In the lab, SrTiO3 (perovskite, Pm-3m) shows a formation enthalpy of -397 kcal/mol (298 K). According to GGA-PBEsol, SrTiO3 (R3m) has an E_f of -3.28 eV/atom.
At the r²SCAN level, rhombohedral Mg₄Zn₃O₇ (R3̄m, No. 166) shows an E_f of -2.40 eV/atom.